Q: What does r2SCAN with semicore states give for an O atom (bonded to 1 In and 2 Ga at 1.86 to 2.11 Å) in InGaZnO₄ quenched into the amorphous state at 3 K ps⁻¹ (melt-quench model no. 3, without defects) (remark: such values missed their lab check; a learned potential made the glass)?
A: The quadrupole coupling C_Q of ¹⁷O is 4.86 MHz.